the initially clean α-Al₂O₃(11̄02) surface with 4.1 O atoms per nm² each replaced by 2 Cl (1.22 nm² cell) was studied in r2SCAN+rVV10 (remark: a rebuilt layer, which a real surface needn't reach; from a provisional projection), where its mean Cl-Al ICOHP (added Cl bonded to 2 Al) equals -4.51 eV and its mean Cl-Al bond order ICOBI (added Cl bonded to 2 Al) equals 0.51.